| formula | system | functional | remark | result |
|---|---|---|---|---|
| amorphous ZrSiO4 | reaction Zr-O + H2O → Zr-OH + H-O of one molecule with one Zr-O bond, at one 1.99 Å bond picked as typical, with the attacked Zr bonded to 8 O, and the leaving O to 1 Si and 1 Zr at an angle of 160° to the bond, with the molecule beside it, before it reacts | r2SCAN+rVV10 | a learned potential made the glass; other bonds change too | q_Bader(attacked Zr) 2.70 e; atoms-in-molecules (AIM) net charge of the leaving oxygen -1.49 e; partial charge (Bader) on the molecule's O -1.36 e; Bader charge of the transferred hydrogen 0.68 e |
| amorphous phase of ZrO₂ | reaction Zr-O + NH3 → Zr-NH2 + H-O of one molecule with one Zr-O bond, at one 2.18 Å bond picked for a low product, with the attacked Zr bonded to 6 O, and the leaving O to 4 Zr at angles of 100°, 103° and 106° to the bond, before the molecule comes | r2SCAN+rVV10 | a learned potential made the glass | q_Bader(attacked Zr) 2.64 e; atoms-in-molecules (AIM) net charge of the leaving oxygen -1.35 e |